## substitutional fluorine impurity (F_O) in amorphous In-Ga-Zn-O of composition In:Ga:Zn = 2:1:1, at an O site originally bonded to Ga at 1.83 Å, Ga at 1.84 Å, Zn at 2.03 Å
hybrid DFT (HSE06) results
remark: a learned potential made the glass; not checked against measurements; one site in one model; includes a lasting rearrangement of the glass
Ec − ε(+/-): -0.89 eV

## dissociative ionization of gas-phase AlH2(OH2) by electron impact to give AlH(OH2)⁺ + H + 2e⁻
B2GP-PLYP-D3(BJ)//ωB97X-D3(BJ) results
remark: not checked against measurements
minimum energy thermochemically required for the reaction at 0 K: 8.98 eV

## 3C-CSi, point defect Pb_C, neutral, 1e20 defects/cm³, 300 K, relaxation-time approximation
PBEsol (partly with r2SCAN force constants) + T-matrix and Boltzmann transport results
remark: the same calculation in r2SCAN missed its lab check
frequency below which phonons contribute 50% of κL: 5.8 THz
phonon mean free path ℓ at which the normalised accumulated κ is 50%: 110 nm

## reaction NbCp(CO)4* → Nb(CO)4* + (Cp)* on Si-terminated NbSi2(10-12)
rev-vdW-DF2 results
remark: this method missed its lab check; the barrier may be far too high, as the path may not begin at the reactant's lowest pose
intrinsic activation energy of the surface step, from the adsorbed reactant: 1.13 eV
apparent activation energy relative to the gas-phase reactant: -0.46 eV

## AlNTi2 MAX phase, (10-11) top surface, current along [-12-10], single crystal with fully diffuse surfaces
r2SCAN + a Boltzmann size-effect model results
remark: not checked against measurements; its bulk resistivity comes from a calculation that missed its lab check
295 K resistivity of a square nanowire, 5 nm × 5 nm cross-section: 36.6 uOhm cm
295 K resistivity of a square nanowire, 10 nm × 10 nm cross-section: 26.0 uOhm cm
295 K resistivity of a square nanowire, 20 nm × 20 nm cross-section: 20.7 uOhm cm

## Ag adatom on a free-standing 1T-PtS2 monolayer with a nearest-neighbour S divacancy across the layer, one vacancy in the top and one in the bottom face
RPBE on r2SCAN+rVV10 geometries results
remark: the same calculation in r2SCAN+rVV10 missed its lab check; the empty opening is metastable
binding energy at the most stable site, relative to the free atom (positive = bound): 1.78 eV
transition-state energy for penetration relative to the free atom: -0.01 eV
ΔE_min (ref. adatom on pristine sheet): -1.26 eV
energy of the penetration transition state referenced to the adatom on the pristine sheet: 0.52 eV

## InP, point defect Si_In, charge +1, no free-carrier scattering, 1e20 defects/cm³
r2SCAN + T-matrix and Boltzmann transport results
remark: this method missed its lab check on dopants that give free carriers; the defect's scattering is probably a little low
phonon thermal conductivity at 300 K with mean free paths limited to 20 nm by boundary scattering: 3.81 W/m·K
phonon thermal conductivity at 300 K with mean free paths limited to 100 nm by boundary scattering: 8.51 W/m·K
phonon thermal conductivity at 300 K with mean free paths limited to 1000 nm by boundary scattering: 18.1 W/m·K

## oxidation of the Si-H bond in the SiGe cluster model SiH2(GeH3)-H by aqueous peracetic acid, 3 further explicit waters, etchant at 1 mol/L, multistep oxidation
r2SCAN-D4/SMD//B3LYP-D4 results
remark: this method missed its lab check
relative Gibbs energy of the pre-reactive complex (25 °C, separated reactants as zero): 24.7 kJ/mol
ΔG(separated reactants → intermediate adduct) at 25 °C: 75.6 kJ/mol
Gibbs free energy change from the separate reactants to transition state 2 (O–H bond formation, Si–H and O–O bond rupture, H transfer) at 25 °C: 85.2 kJ/mol
G(product complex) − G(separated reactants) at 25 °C: -389.3 kJ/mol

## clean GaN(000-1)-2×2 with Ga adatoms, reaction HCl(g) → Cl* + H* (dissociative adsorption; Cl goes to the Ga adatom and H to the N rest atom) at an adatom and the nearest rest atom (bare Ga and bare N), 1.05 nm² cell
HSE06-D3(BJ)//r2SCAN+rVV10 results
remark: not checked against measurements
overall reaction energy, from the separated reactants to the product: -4.13 eV

## interstitial H near the a-Al2O3/a-SiO2 interface, 3.6 Å into the amorphous SiO2 from interface 2, bonded to 1 O at charge +1, bonded to 1 Si at charge -1
hybrid DFT (HSE06) results
remark: one site in one model
net spin magnetic moment in charge state -1: 0.00 μB
nearest-neighbour distance of the H atom (H–Si), q = -1: 1.476 Å
intrinsic atomic orbital (IAO) partial charge of H in charge state -1: -0.21 e

## *CH3CH2I → *CH2CH2I + *H on CH3*-precovered Ru(0001), 5.9 CH3* nm⁻², 1.02 nm² cell
rev-vdW-DF2 results
remark: the saddle is mainly another motion than the bond's breaking; further bonds break past the saddle
breaking C-H bond distance at the TS: 1.17 Å
absolute value of the transition-state imaginary frequency, frozen slab: 38 cm^-1
net Bader charge of the adsorbate at the transition state: -0.06 e
ZPE(TS) − ZPE(reactant state): -0.10 eV

## amorphous In-Ga oxide (In:Ga = 1:1), In atom (bonded to 5 O; 3.80 Å from the defect) at an O vacancy holding one H (charge +1; as H on metal; the missing O was bonded to 1 In and 3 Ga; nearest metals Ga at 1.8 Å, In at 2.0 Å, Ga at 2.5 Å, Ga at 2.7 Å and Ga at 3.0 Å)
DFT (r2SCAN) results
remark: such values missed their lab check, which had only other elements; a learned potential made the glass
¹¹⁵In NQCC (C_Q): -300 MHz
asymmetry ηQ of the quadrupole coupling tensor: 0.49

## Si0.5Ge0.5(100)-(2×1), with one F on each dimer atom, etch step F2(g) → F (on a further Ge and a further Si) + F (on the site's own Si), with the surface's Ge-Si parted (the first reaction of F2 near the Si-Ge dimer bond of (*Ge)2(*GeF)SiF), at a site where one Ge atom starts bonded to F at 1.74, Si at 2.40, Si at 2.41, Si at 2.46 Å, 1.22 nm² cell
RPBE//r2SCAN+rVV10 results
remark: r2SCAN+rVV10 missed its lab check on barriers; another bond may react more easily; one random arrangement of the alloy; the saddle may be that of another motion
Ea from the adsorbed state: -0.04 eV
ETS − E_separated reactants: 0.16 eV
reverse barrier: 6.16 eV
overall activation barrier (maximum energy increase from any state to a subsequent one): 0.20 eV

## gas-phase EI fragmentation InCl2(NC4H8) + e⁻ → [NC4H8]⁺ (rearrangement ion) + InCl2 + 2e⁻, ligand: pyrrolidino
r2SCAN-D4//ωB97X-D3(BJ) results
remark: not checked against measurements
minimum energy thermochemically required for the reaction at 0 K: 7.41 eV

## Au, point defect Sc_Au
DFT (r2SCAN) results
remark: the same calculation in PBEsol missed its lab check
relaxation volume: 1.7 Å^3
strain derivative of the formation energy under tensile biaxial strain in the (111) plane: -9 meV/%
strain coefficient of the formation energy for uniaxial stress along [100], tension positive: -1 meV/%

## amorphous Ga-Zn oxide (Ga:Zn = 1:1), O atom (of those within 4 Å) whose 1s level changes most at an O vacancy (charge +2)
LAK ΔSCF on r2SCAN geometries results
remark: not checked against measurements; a learned potential made the glass; some sites include a lasting rearrangement of the glass
intersite spread in the chemical shift of the O 1s photoelectron binding energy (1σ, 8 sites): 0.74 eV